First-principles data

gaseous B(CH2tBu)Cl2, name: dichloro(neopentyl)borane by ωB97M-V without VV10//ωB97X-D3(BJ) (remark: not checked against measurements) -> electronic contribution to the mean static polarizability 15.4 Å³
MeSH adsorbed on TiN(111), with a full layer of O in the places of the next N, undissociated, 1.08 molecules/nm² by vdW-DF2 (remark: not checked against measurements; the slab relaxes otherwise than in r2SCAN+rVV10; an idealized termination) -> binding energy to the surface (negative if bound) -0.80 eV
gas-phase ion-pair formation e⁻ + BMeBr → BMe⁺ + Br⁻ + e⁻ by r²SCAN-D4//ωB97X-D3(BJ) (remark: not checked against measurements) -> 0 K thermochemical threshold energy 8.79 eV
Nb in Im-3m, No. 229, mode I cleavage on (110), interlayer spacing 2.34 Å at the cleavage plane by r²SCAN+rVV10 on r²SCAN geometries (remark: not checked against measurements) -> relaxed work of separation W_sep in the 1×1 surface cell (both surfaces combined) 4.96 J m-2, rigid W_sep (both faces together, unrelaxed) 5.07 J m-2, ideal cleavage strength (rigid separation, estimated at the opening where the r2SCAN stress peaks) 26.8 GPa
the reaction ZnF* + H* → Zn* + HF* on Ir(111) by r²SCAN+rVV10//rev-vdW-DF2 (remark: the same calculation in rev-vdW-DF2 missed its lab check; the saddle is only one stage's, and another may be higher; DFT didn't follow the whole path; the top lies below the separated reactants or products) -> reaction barrier referenced to the separately adsorbed reactants 0.86 eV
Si(100)-(2×1) with one H on each dimer atom and adsorbed HCl, undissociated, 0.85 molecules/nm² by r²SCAN+rVV10 -> sum of the net atomic Bader charges over the adsorbate -0.03 e, vacuum-level change caused by the adsorbate 0.13 eV
low-density a-InGaZnO4 (ρ = 5.24 g/cm³), O atom (bonded to 3 In and 1 Zn; 3.22 Å from the defect) at an O vacancy holding one H (charge +1; as H on metal; the missing O was bonded to 2 In and 1 Ga; nearest metals Ga at 1.8 Å, In at 2.3 Å, In at 2.4 Å, Ga at 3.3 Å and In at 3.4 Å) by r²SCAN (remark: such values missed their lab check; a learned potential made the glass; the sign means little, as η is near 1) -> NQCC C_Q for ¹⁷O 2.54 MHz, quadrupole asymmetry parameter η 0.99
TiAs2 in Pnnm, r2SCAN structure, axes c < a < b by r²SCAN with spin–orbit coupling -> specific Sharvin conductance, (111) plane 0.120 ×10¹⁵ S/m²